Calculations on Ta5W2 (space group C2/m) with HSE06 yield an average volume per atom of 17 Å3/atom.
With r²SCAN, we obtain for HfTa2TiO8 (space group P2/m) (under 7.5 GPa pressure) an average volume per atom of 11 Å3/atom.
Calculations on RuPt2NiAl4 (space group Cmmm) (-2% (010) biaxial strain) with PBEsol yield an average volume per atom of 13 Å3/atom.
Calculations on V2TiZr2N5 (space group R3m) (uniaxially strained by +0.75% along [0001]) with SG4 yield an average volume per atom of 10 Å3/atom.
With EAM (force field), we obtain for FeCoPtNi (space group Pmmm) (uniaxially strained by +1.5% along [010]) an average volume per atom of 12 Å3/atom.
Calculations on Mg5Zr3 (space group I4/mmm) with HSE06 yield an average volume per atom of 22 Å3/atom.
Calculations on Pb4ZnSe2Te3 (space group I4mm) with GFN1-xTB (tight binding) yield an average volume per atom of 28 Å3/atom.
With r²SCAN, we obtain for Sc8AlInBi2N4 (space group Imm2) an average volume per atom of 17 Å3/atom.